[RPBE ΔSCF on r2SCAN+rVV10 geometries] Ir(111) (clean surface), Ti atom (bonded to 4 I, and to 4 Ir of the surface) of intact adsorbed TiI4, coverage 0.98 per nm² (remark: its lab check passed, but had no case like this; partly dissociated, with a bond stretched by over 18%; its calibration, in a metal, may not carry over; at best metastable, as a reacted form is lower; less sure for a transition metal in a compound): core-level Ti 2p3/2 binding energy (from the Fermi level, calibrated to one measured line) = 454.47 eV
[RPBE ΔSCF on r2SCAN+rVV10 geometries] bare (100) face of TiN, Ti atom (bonded to 4 F, and to N of the surface) of intact adsorbed TiF4, coverage 0.86 per nm² (remark: its lab check passed, but had no case like this; its calibration, in a metal, may not carry over; less sure for a transition metal in a compound): core-level Ti 2p3/2 binding energy (from the Fermi level, calibrated to one measured line) = 455.41 eV